## rhombohedral GeBi2Te4 (space group R-3m), neutral antisite Ge on the Te sublattice (GeTe) (3-fold site), 28 atoms per supercell, pure elements as reference
rev-vdW-DF2 results
E_f: 1.54 eV

## Ga6PSb5 (space group P1), neutral Ga-on-Sb antisite (site 5 of 5), 24-atom cell, from the pure elements
DFT (LDA) results
E_f: 0.91 eV